{"compound": "SiC (polytype 3C, space group F-43m, dopant Al, C-site dopant occupancy 3.12%, concentration 1.5×10²¹ cm⁻³)", "system": "neutral dopants in a periodic supercell, undoped r2SCAN lattice parameters, without SOC", "method": "TASK on r2SCAN geometries", "remark": "not checked against measurements; one dopant per cell can't show mixed charge states", "ratio of free-carrier concentration in the host bands to dopant concentration": 0.00}
{"compound": "reaction MoCp2* + H* → Mo(Cp)* + CpH* on Si-terminated tetragonal MoSi2(112)", "method": "harmonic transition-state theory on r2SCAN+rVV10//rev-vdW-DF2", "remark": "the same calculation in rev-vdW-DF2 missed its lab check on barriers; the surface itself rearranges; the saddle is only one stage's, and another may be higher; DFT didn't follow the whole path", "log10 of the forward rate coefficient in s⁻¹ per surface site at 200 °C, for unit coverages of the reactants": -1.2, "log10 of the forward rate coefficient in s⁻¹ per surface site at 300 °C, for unit coverages of the reactants": 1.3, "log10 of the forward rate coefficient in s⁻¹ per surface site at 400 °C, for unit coverages of the reactants": 3.0, "lg(k_rev/s⁻¹) at 300 °C, site-normalised, unit coverages": -15.9}
{"compound": "interstitial C near the interface of SiO2 on 4H-SiC(1-100)", "system": "0.9 Å into the 4H-SiC from interface 1, bonded to 3 C at charge +2, bonded to 3 C + 1 Si at charge -4", "method": "HSE", "remark": "one site in one model; includes a wider rearrangement of the stack; the defect moves or rebonds away from this site; not converged with the cell's size; an unsure charge correction; this method missed its lab check; includes rebonding", "configuration-coordinate difference ΔQ between the 0 and -2 charge states [amu^½ Å]": 11.6}
{"compound": "TiO2:La,Ta (rutile, 1 La_Ti + 1 Ta_Ti in 8 f.u.)", "system": "most stable arrangement identified, P1 cell fully relaxed at 0 GPa", "method": "GGA-PBEsol", "remark": "not checked against measurements; the rutile cell is partly reconstructed", "computed electronic band gap [eV]": 2.70}
{"compound": "bare Ru(0001)", "system": "RuO4 adsorbed on a full inhibitor layer of methanethiol (bound by MeSH → CH3S* + ½ H2; 6.3 per nm²), less one molecule per cell,, 1.57 nm² cell", "method": "rev-vdW-DF2//r2SCAN+rVV10", "remark": "not checked against measurements; the inhibitors move aside, over an unknown barrier", "molecular E_ads, negative for exothermic adsorption [eV]": -3.04}
{"compound": "low (α) cristobalite SiO2(101) with 4.9 nm⁻² single silanols, after Cl substitution of 0.6 nm⁻² OH", "system": "reaction OH(surface) + 1/2 Cl2(g) → Cl(surface) + 1/2 O2(g) + 1/2 H2(g), surface unit cell of 1.63 nm²", "method": "RPBE//r2SCAN+rVV10", "remark": "not checked against measurements", "mean ΔE_rxn from zero up to this coverage [eV]": 1.58}
{"compound": "clean (111) facet of Cu", "system": "inhibitor layer of chlorotrimethylsilane (bound by SiMe3Cl → SiC3H9* + Cl*), 1.48 nm² slab cell, inhibitor loading 0.7 molecules/nm²", "method": "r2SCAN+rVV10", "remark": "this layer may not form", "mean d_Si-Cu at the adsorbate-surface interface [Å]": 2.59, "mean Bader charge of the largest adsorbed fragment of a molecule [e]": 0.06, "change in cell dipole moment relative to the uninhibited surface, positive with the positive end outward [e Å]": 0.28}
{"compound": "NH2/NH-terminated β-Si3N4(0001) (6.0 NH2/nm², 6.0 NH/nm²)", "system": "etch step (*N)2ZrF2 + HF(g) + H2O(g) → (*N)ZrF3 + *NH + H2O(g) (HF breaking the Zr-N back bond, with H2O as the proton's relay; once the site has reacted with 1 HF; Zr in place of the reacting Si atom; the site also has a dative bond to *NH; the site also has a dative bond to *NH2), 1.50 nm² supercell", "method": "rev-vdW-DF2//r2SCAN+rVV10", "remark": "not checked against measurements; other bonds change too", "reaction energy ΔE at the most favourable site found (isolated reactants to isolated products) [eV]": -1.32}
{"compound": "Si(110) with 100% of its topmost atoms present as Si–H (one H each)", "system": "band of the antisymmetric deformation of CH3 bonded to Si (6 modes per cell) at the reacting site after the step Si-H* + SiMe3(NMe2) → Si-SiMe3* + HNMe2, 1.3 nm² supercell", "method": "r2SCAN+rVV10", "remark": "not checked against measurements; this method's intensities are noisy on Si and Ge, and weak ones by twofold or more; the product may have lower forms", "IR intensity per cell from the dynamic dipole normal to the surface [km/mol]": 3.6}
{"compound": "In2Pt", "space_group": "Fm-3m, no. 225", "method": "RPBE + Boltzmann transport", "remark": "the same calculation in r2SCAN missed its lab check", "phonon-limited electrical resistivity at 295 K [uOhm cm]": 6.98, "phonon-limited electrical resistivity at 373 K [uOhm cm]": 8.89, "phonon-limited electrical resistivity at 673 K [uOhm cm]": 16.2}
{"compound": "Gd-substituted polar orthorhombic Hf0.5Zr0.5O2 with Gd on 6.25% of cation sites and 1.56% of the O sites vacant to compensate it", "system": "stress-free cell, one SQS of composition Hf15Zr15Gd2O63, uniform +P to -P reversal, polar ↔ spacer layers", "method": "HSE06 on r2SCAN+rVV10 geometries", "remark": "not checked against measurements", "switching barrier Eb [meV per formula unit]": 46.2}
{"compound": "the aqueous reaction HF + SiF2(CH2SiH3)2 → SiH3(CH3) + SiF3(CH2SiH3)", "system": "undissociated molecules at 1 mol/L in pure water, no explicit solvent", "method": "ωB97M-V/C-PCM//B3LYP-D4", "remark": "checked against only a few measurements", "ΔG at 25 °C [kJ mol⁻¹]": -124.7}
{"compound": "RuI adsorbed on CsCl-type RuSi(110) with Ru/Si termination", "method": "rev-vdW-DF2", "total net Bader charge summed over the adsorbate atoms [e]": -0.73, "Δφ on adsorption at 0.97 nm² per adsorbate [eV]": -0.08, "highest harmonic wavenumber of the adsorbate [1/cm]": 200}
{"compound": "an extra Cs atom in organosilicate glass (SiCOH) with two methyl groups to three Si", "system": "charge +1, mean over cells' lowest sites", "method": "r²SCAN", "remark": "the glass is a bond-switching model", "Cs Bader charge [e]": 0.92, "total magnetisation [Bohr magnetons]": 0}
{"compound": "gas-phase dissociative ionization e⁻ + PH2(OEt) → PH2⁺ + OEt + 2 e⁻", "method": "r2SCAN-D4//ωB97X-D3(BJ)", "remark": "not checked against measurements; a structure keeps a stray imaginary mode", "0 K thermochemical limit for the reaction [eV]": 13.21}
{"compound": "low-density amorphous InGaZnO4 (5.53 g/cm³)", "system": "In atom (with a share of the trapped electrons; neighbours O at 2.16, 2.19 and 2.21 Å; nearest metal Zn at 2.99 Å; 2.16 Å from the defect) at an O vacancy holding one H (charge -1; as H on metal; the missing O was bonded to 1 In, 1 Ga and 2 Zn; nearest metals Ga at 1.9 Å, Zn at 2.0 Å, In at 2.2 Å, Zn at 2.7 Å and Ga at 3.5 Å)", "method": "r²SCAN", "remark": "not checked against measurements; a learned potential made the glass; it may ionize in a larger cell; metals trap two of the electrons, and in HSE06 such forms are almost never as stable as charge +1; without the cell's charged background, about 0.2 eV higher per unit of positive charge; with the core hole its sign may differ", "In 1s BE shift (initial state only) vs. mean In BE of the defect-free film [eV]": -0.13, "ΔEB(In 1s, initial state) with respect to the same site in the defect-free cell [eV]": -0.19}